First-principles data

CsKO2 (space group C2/c), Ca substituting for K, 1 in 8; LDA (remark: doubtful); net spin moment of the cell 0.003 μB; largest spin moment on one atom 0.001 μB
Cs2TlAs (space group P21/m); PBEsol; volume 39.6 Å³ per atom
Rh4PdPt3O8 (space group R-3m); MACE-MPA-0 (machine-learned potential); elastic Debye temperature 286.8 K
ScTiIrNi (space group F-43m), (110) surface, 8.8 Å film; HISS+SOC; work function 3.85 eV